Calculated properties

Task: estimate the PBEsol result for MnSbSe2Br (Pnma, orthorhombic) (remark: not the ground state).
Answer: highest spin moment of any atom 4.345 Bohr magnetons